Al$_2$IrLi (Fm$\bar{3}$m, no. 225) / r²SCAN / density 7.78 g/cm3 / energy relative to the most stable decomposition products -30 meV/atom / atomization energy per atom 4.75 eV per atom / electronic density of states at the Fermi level N(E$_F$) 0.37 per eV per atom
NbO$_2$I (Pnma, no. 62) / r²SCAN / density 4.78 g/cm3 / energy relative to the most stable decomposition products 36 meV/atom / atomization energy per atom 5.51 eV per atom
wurtzite-derived Zn$_2$PN$_3$ / PBE / density 5.25 g/cm3 / energy relative to the most stable decomposition products -235 meV/atom / atomization energy per atom 3.94 eV per atom
Li3ZnInSi2 (R3m) / r2SCAN+rVV10 / density 3.76 g/cm3 / energy relative to the most stable decomposition products 33 meV/atom / atomization energy per atom 2.94 eV per atom
Al$_2$MgSe$_4$ (P3m1, no. 156) / r²SCAN / density 4.01 g/cm3 / energy relative to the most stable decomposition products 53 meV/atom / atomization energy per atom 3.83 eV per atom
Ti$_2$CeB$_6$ (P6/mmm, no. 191) / PBE / density 5.70 g/cm3 / energy relative to the most stable decomposition products 10 meV/atom / atomization energy per atom 6.70 eV per atom / electronic density of states at the Fermi level N(E$_F$) 0.37 per eV per atom
Ni$_3$Cu$_2$O$_5$ (C2/m, no. 12) / PBE+U / density 6.36 g/cm3
ScPt2Be (P4/mmm) / r²SCAN / density 13.02 g/cm3 / energy relative to the most stable decomposition products 110 meV/atom / atomization energy per atom 5.78 eV per atom / electronic density of states at the Fermi level N(E$_F$) 0.29 per eV per atom